DFT results

crystal	symmetry	case	theory	remark	surface energy σ [J/m^2]
V3Cr3Ge2 (10-10) surface	R32, No. 155	film 7.5 angstroms in thickness	PET-OMat-S (machine-learned potential)	-	2.42
Sr2P (11-20) surface	R-3m, No. 166	film 11.1 angstroms in thickness	r2SCAN	-	0.62
BaAl2Ge2 (100) surface	I4/mmm, No. 139	film 4.3 angstroms in thickness	HSE06	doubtful: it includes the strain energy of another functional's geometry	0.90
HfNbTi2C4 (010) surface	Cm, No. 8	film 7.8 angstroms in thickness	PBEsol	-	3.73
Ca2CdSb2	Cmc21	(100) surface, 9.2 Å film	HSE06	-	0.77
Al2S3 (100) surface	C2/m, No. 12	film 7.4 angstroms in thickness	LAK	doubtful: it includes the strain energy of another functional's geometry	0.15
HgZn2S2Te (100) surface	Imm2, No. 44	film 4.0 angstroms in thickness	PET-MAD-S 1.6 (machine-learned potential)	-	0.26
KYO2 (11-20) surface	P6_3/mmc, No. 194	film 6.9 angstroms in thickness	HSE06	-	1.02
In4GaN5 (100) surface	Imm2, No. 44	film 5.2 angstroms in thickness	LDA	doubtful: it includes the strain energy of another functional's geometry	1.81
NiAgCu2 (100) surface	I4/mmm, No. 139	film 3.7 angstroms in thickness	PBEsol	-	1.59
YZr5In6 (001) surface	Immm, No. 71	film 6.7 angstroms in thickness	HSE06	doubtful: it includes the strain energy of another functional's geometry	1.49
InAl2As3 (100) surface	Pmn2_1, No. 31	film 6.2 angstroms in thickness	PET-OMAD-S (machine-learned potential)	-	0.70
ZrMoN (100) surface	P4/nmm, No. 129	film 6.4 angstroms in thickness	r2SCAN	-	3.11
Cu2GeSe3 (100) surface	Cmc2_1, No. 36	film 5.8 angstroms in thickness	HSE06	-	0.18
CdSe (001) surface	P4_2/mnm, No. 136	film 4.3 angstroms in thickness	r2SCAN	-	0.35
Y3MnAl3Si2 (10-10) surface	P-62m, No. 189	film 17.7 angstroms in thickness	LDA	not the ground state; doubtful: it includes the strain energy of another functional's geometry	1.71
BaMgAl2Si (100) surface	Imm2, No. 44	film 9.0 angstroms in thickness	PET-OMAD-S (machine-learned potential)	-	0.70
MgLa2	Cmcm	(001) surface, 14.3 Å film	HSE12s	doubtful: it includes the strain energy of another functional's geometry	0.77
TiAu9 (010) surface	C2/m, No. 12	film 8.0 angstroms in thickness	HSEsol	doubtful: it includes the strain energy of another functional's geometry	1.45
NbW2Mo8 (100) surface	C2/m, No. 12	film 11.2 angstroms in thickness	HSE06	doubtful: it includes the strain energy of another functional's geometry	3.87
Ru3Ir2NiAl2 (110) surface	P4/mmm, No. 123	film 7.7 angstroms in thickness	optB88-vdW	doubtful: it includes the strain energy of another functional's geometry	2.70
Ra2CaWO6 (110) surface	Fm-3m, No. 225	film 9.0 angstroms in thickness	r2SCAN	-	1.12
TiSiC2 (11-20) surface	R3m, No. 160	film 6.3 angstroms in thickness	PET-MAD-S 1.6+D3(BJ) (machine-learned potential)	doubtful: the cells may differ in a second way, such as a distortion that only some of them made, so their differences needn't come from the stated change	2.37
CoNiCu2	R-3m	(11-20) surface, 6.2 Å film	MACE-MPA-0 (machine-learned potential)	-	2.00
Ba2Pd6GaAs	R-3m	(10-10) surface, 7.6 Å film	r2SCAN	-	0.94
MoCo3 (001) surface	Pmmn, No. 59	film 8.8 angstroms in thickness	r2SCAN	doubtful	2.84
K2Pd3Se4 (110) surface	Fmmm, No. 69	film 8.2 angstroms in thickness	SevenNet-0 (machine-learned potential)	-	0.44
Ga5PAs3Sb (11-20) surface	R3m, No. 160	film 4.0 angstroms in thickness	PBEsol	-	0.52
Sn3P4	R-3m	(11-20) surface, 8.2 Å film	r2SCAN	-	0.50
B4NP2As (010) surface	Cm, No. 8	film 7.6 angstroms in thickness	r2SCAN	-	0.28
Au3Ag2In (001) surface	P2/m, No. 10	film 6.4 angstroms in thickness	optB88-vdW	doubtful: it includes the strain energy of another functional's geometry	0.80
MgTi4Rh5	P4/mmm	(110) surface, 8.8 Å film	PBEsol	-	1.80